With rev-vdW-DF2, we obtain for ScAlN2 (space group R-3m) (remark: without LO-TO splitting) a highest phonon wavenumber at q = 0 (without LO–TO splitting) of 683 cm^-1. Calculations on CdHgSSe (space group R3m, rhombohedral) with hybrid DFT (HSE06) yield a theoretical lowest direct bandgap of 0.782 eV.